Cd₄ZnHgS₆ (#8) by r2SCAN meta-GGA → E_form -0.72 eV atom⁻¹